{"compound": "aqueous-phase hydrolysis of the Ge-Si linkage by water in the Ge(OH)2F-SiH3 cluster representing SiGe", "system": "associative pathway in pure water, 3 extra explicit H2O", "method": "r2SCAN-D4/SMD//B3LYP-D4", "remark": "this method missed its lab check", "free energy of the pre-reaction complex with respect to the isolated reactants at 25 °C [kJ mol⁻¹]": 10.4, "Gibbs energy change at 25 °C on going from the separated reactants to transition state 1 (Ge-O formation accompanied by 2 H transfers) [kJ mol⁻¹]": 39.6, "ΔG for forming the first intermediate, an adduct, from the separate reactants at 25 °C [kJ mol⁻¹]": 38.6, "free energy of intermediate 2, with the bond cleaved and a new group on the centre, relative to the isolated reactants at 25 °C [kJ mol⁻¹]": 164.8, "ΔG(TS3, 2 H transfers) vs. separated reactants at 25 °C [kJ mol⁻¹]": 171.6, "Gibbs free energy of the product complex relative to the separated reactants at 25 °C [kJ mol⁻¹]": 5.5}
{"compound": "4H-silicon carbide", "system": "native C interstitial adjacent to O in an interstitial position, lowest-energy structure taken separately for each charge", "method": "DD-r2SCAN", "remark": "not checked against measurements", "Ω_rel at q = 0 [Å³]": 17.9, "biaxial strain coefficient of the formation energy, (001) plane, tensile strain positive, charge state q = 0 [meV/%]": -300, "dE_f/dε for uniaxial stress ∥ [100] (ε > 0 in tension, q = 0, min. over orientations) [meV/%]": -172, "highest slope of formation energy vs. tensile strain among defect orientations, uniaxial stress along [100], charge 0 [meV/%]": -21}
{"compound": "gaseous RuO2", "system": "name: ruthenium dioxide", "method": "r2SCAN-D4//ωB97X-D3(BJ)", "remark": "not checked against measurements", "adiabatic ionization energy [eV]": 9.55, "vertical electron affinity [eV]": 2.23, "AEA [eV]": 2.37, "vertical detachment energy of the anion [eV]": 2.36}
{"compound": "HfCl4 on the W-ended clean WC(0001) slab", "system": "non-dissociative adsorption, θ = 1.14 nm⁻²", "method": "rev-vdW-DF2", "remark": "the same calculation in r2SCAN+rVV10 missed its lab check; partly dissociated, with a bond stretched by over 18%; at best metastable, as a reacted form is lower in r2SCAN+rVV10", "adsorption energy E_ads (negative = exothermic) [eV]": -2.44}
{"compound": "clean (0001) surface of ruthenium", "system": "C atom (in C10H24N3W; bonded to 3 H and C; one of 6 alike) of reacted W(NtBu)2(NMe2)2 (split into C10H24N3W (on Ru) and C2H6N (on Ru)), adsorption density 0.63 nm⁻²", "method": "RPBE ΔSCF on r2SCAN+rVV10 geometries", "remark": "not checked against measurements; other products may be lower; a charge-transfer final state, so the main line may lie higher", "core-level C 1s binding-energy shift (relative to C bonded to 3 H and C in gaseous W(NtBu)2(NMe2)2, after adding the adsorbate-free surface's work function) [eV]": 0.13}
{"compound": "cubic calcium fluoride", "system": "substitutional In impurity at the Ca site", "method": "G0W0@r2SCAN + r2SCAN relaxation energies", "remark": "an unsure finite-size correction; the host's gap may be too narrow; not converged with the cell's size; not checked against measurements", "transition level (-1/-3) above E_v [eV]": 10.80}
{"compound": "nitrogen at the Mo(110)//bcc Ta(110) coincidence interphase boundary", "system": "A = 0.63 nm² per solute, coincidence lattice of 9:8 surface meshes, azimuthal rotation 19.5°, Ta strained by 1.1% and 1.1%", "method": "RPBE", "remark": "not checked against measurements; an idealized interface, with no sites tried inside the Ta; an atom of the conductor has entered the other material", "solute binding energy at the most stable site relative to an interstitial site in bulk Mo, negative if bound [eV]": -1.91}
{"compound": "tetragonal (P42/nmc) Hf0.5Zr0.5O2 with La on 12.5% of the cation sites and compensating vacancies on 3.12% of the O sites", "system": "clamped to the polar phase's (111) plane at 0% biaxial strain, in its own lowest orientation, one quasi-random Hf14Zr14La4O62 cell", "method": "GGA-PBEsol", "remark": "not checked against measurements; the tetragonal cell is distorted, and is tetragonal only on average", "calculated bandgap energy (counting any defect levels) [eV]": 3.92}
{"compound": "cubic diamond (carbon)", "system": "substitutional Be dopant, lowest-energy structure taken separately for each charge", "method": "HSE", "remark": "the spin is unsure", "acceptor level (0/-1) above E_v [eV]": 1.06, "pressure coefficient of the (0/-1) transition level relative to the valence band maximum [meV/GPa]": -1, "shift per unit pressure of the (0/-1) trap depth measured from the conduction band edge, E_C − E_T [meV/GPa]": 6}
{"compound": "gaseous PH2(NEtMe)", "system": "name: (ethylmethylamino)phosphine", "method": "PBE0-D3(BJ)//ωB97X-D3(BJ)", "remark": "not checked against measurements", "ionisation energy (vertical) [eV]": 8.39, "adiabatic ionization energy [eV]": 7.57}
{"compound": "gaseous acac", "system": "name: the neutral radical of the acetylacetonato ligand", "method": "r2SCAN-D4//ωB97X-D3(BJ)", "remark": "not checked against measurements", "ionisation energy (vertical) [eV]": 9.04, "adiabatic IP (cation undergoes rearrangement) [eV]": 8.42, "vertical electron affinity [eV]": 2.44, "vertical detachment energy of the anion [eV]": 2.92}
{"compound": "aqueous half-reaction [SnF(OH)3(H2O)2] + 2 H⁺ + 2 e⁻ ⇌ [SnF(OH)(H2O)2] + 2 H2O", "method": "ωB97M-V/SMD//B3LYP-D4 with 12 explicit outer waters", "remark": "the method's mean absolute error on like measurements is 0.19 V", "standard reduction potential vs. SHE [V]": 0.15}